Simulation summary

| Formula | Space group | Case | Theory | Remark | Result |
|---|---|---|---|---|---|
| AuIn2SbTe2 | No. 119 | - | rVV10 | - | bulk elastic modulus 40 GPa |
| Ta3Nb4 | No. 139 | -0.75% biaxial strain parallel to (110) | mBEEF | - | N(E) within ~0.2 eV of E_F 1.490 states/eV per atom |
| NbNiSn | No. 216 | - | MACE-MPA-0 (machine-learned potential) | without LO-TO splitting | ω_max(Γ) 230 cm^-1 |
| SrYRu2Si2 | No. 99 | using the LaYRu2Si2 cell parameters | BEEF-vdW | - | N(E) within ~0.2 eV of E_F 0.737 states/eV per atom |
| Cs2Y2S3Te | No. 156 | - | GGA-PBEsol | - | formation energy per atom -1.77 eV per atom |
| Sr2Mg2Pt2Si3Ge | C2 | - | r²SCAN | - | formation energy per atom -0.69 eV per atom |
| LaCo3Pd2 | Cmmm | -3% uniaxial strain along [010] | r2SCAN+rVV10 | - | N(E) within ~0.2 eV of E_F 0.797 states/eV per atom; DOS spin polarization near E_F -65.39 %; largest single-site spin moment (m_max) 1.941 μB; strain energy 5.251 meV per atom; uniaxial stress σ (positive in tension) -3.837 GPa |
| BaSrPdGa | No. 160 | - | HSE | without LO-TO splitting | ω_max(Γ) 163 cm^-1 |
| NbFeNiSi2 | No. 119 | - | r2SCAN+rVV10 | - | N(E) within ~0.2 eV of E_F 0.518 states/eV per atom |
| Al2CO | No. 166 | external pressure of 6 GPa | PET-OMAD-S+D3(BJ) (machine-learned potential) | - | average lattice thermal conductivity at 300 K 25.43 W m-1 K-1; lattice thermal conductivity perpendicular to the c axis at 300 K 27.69 W m-1 K-1; c-axis lattice thermal conductivity at 300 K 20.91 W m-1 K-1; mean phonon thermal conductivity κ_ph at 300 K, excluding phonon-isotope scattering 25.47 W m-1 K-1 |
| Sc2NbB6 | No. 191 | - | DFT-LDA | - | average volume per atom 9.2 A^3/atom |
| Be2Zn3Se4Te | No. 160 | -1% biaxial strain parallel to (11-20) | r²SCAN | - | lowest optical phonon frequency at Γ (imaginary shown as negative) 40.67 cm^-1 |
| ZrMoS4 | No. 6 | (001) in-plane biaxial strain of +3%, no out-of-plane cell relaxation | GFN1-xTB (tight binding) | doubtful: it relaxed to a cell whose proportions differ from the given one's by over 8%; without LO-TO splitting | ω_max(Γ) 328 cm^-1 |
| MgCd3S3Se | No. 156 | - | r²SCAN | - | lowest optical phonon frequency at Γ (imaginary shown as negative) 32.46 cm^-1; mean electronic dielectric constant ε_∞ 5.139; n_∞ (orientational average) 2.267 |
| Zr3Co | No. 63 | - | HSE03 | - | N(E) within ~0.2 eV of E_F 1.041 states/eV per atom |
| GaAl4N2P3 | I-4m2 | -1.6% biaxial strain in the (001) plane | r²SCAN | - | lowest optical phonon frequency at Γ (imaginary shown as negative) 95.50 cm^-1 |
| D022 TaAl3 | - | -1% biaxial strain parallel to (001) | r²SCAN | - | ε_zz (z normal to the (001) plane) 0.390 % |
| Ni2Te | No. 194 | - | r2SCAN+rVV10 | - | formation energy per atom 0.07 eV per atom |
| TaMoIr2 | I-4m2 | - | MACE-MPA-0 (machine-learned potential) | - | elastic modulus C44 129.1 GPa; ν_VRH 0.334; polycrystalline longitudinal sound velocity 4.868 km s⁻¹; shear sound speed (polycrystalline) 2.428 km s⁻¹; Θ_D (elastic) 324.7 K |
| layered hexagonal MgMoN2 | - | under uniaxial strain of -0.8% in the [11-20] direction | PET-OMat-S+D3(BJ) (machine-learned potential) | - | average lattice thermal conductivity at 300 K 65.14 W m-1 K-1; lattice thermal conductivity perpendicular to the c axis at 300 K 81.82 W m-1 K-1; c-axis lattice thermal conductivity at 300 K 31.78 W m-1 K-1; mean phonon thermal conductivity κ_ph at 300 K, excluding phonon-isotope scattering 82.40 W m-1 K-1 |
| PtCd5 | No. 65 | - | GGA-PBEsol | - | N(E) within ~0.2 eV of E_F 0.284 states/eV per atom; isotropic shear modulus μ (Hill approximation) 24.56 GPa; E_VRH 67.71 GPa; ν_VRH 0.378; polycrystalline longitudinal sound velocity 3.350 km s⁻¹; shear sound speed (polycrystalline) 1.483 km s⁻¹ |
| Ag2CuPS4 | No. 82 | - | DFT-LDA | - | m_e* 0.20 m_e |
| MgLa3O | No. 221 | - | r²SCAN | without LO-TO splitting | ω_max(Γ) 319 cm^-1 |
| ordered CdSe0.25Te0.75 | No. 38 | - | r²SCAN | - | formation energy per atom -0.60 eV per atom |
| Sc4HfNbCo6 | I4/mmm | - | r²SCAN | - | formation energy per atom -0.33 eV per atom |
| In3Ga3AlSb7 | No. 160 | - | r²SCAN | - | average volume per atom 31.6 A^3/atom |
| Ag2GaBSe4 | No. 82 | - | r²SCAN | - | m_e* 0.13 m_e |
| Al3Ge | No. 225 | - | HSE03 | - | calculated energy band gap 0.00 eV |
| ordered Cd0.25Zn0.75S | No. 115 | - | r²SCAN | - | calculated density 4.337 g cm⁻³; average nearest-neighbour interatomic distance 2.365 angstrom; lattice parameter along the a axis 3.878 angstrom; cell parameter along the c axis 11.12 angstrom; S-site bond length averaged over the 4 nearest neighbours 2.388 angstrom |
| CrHfAs2 | No. 164 | +1% biaxial strain parallel to (0001) | r²SCAN | - | average volume per atom 18.7 A^3/atom |
| MgYAu2Zn2 | P-3m1 | - | revTPSS | - | N(E) within ~0.2 eV of E_F 0.453 states/eV per atom |
| Cs3Nb2BiO9 | No. 164 | - | GGA-PBEsol | - | m_e* 0.35 m_e |